[SevenNet-l3i5 (machine-learned potential)] cubic Ag8SO3 (space group F-43m) (remark: doubtful: the cell and its end members may not have kept one structure): ΔH_mix relative to Ag2O (Pn-3m) and Ag2S (Pn-3m) = 54.88 meV/atom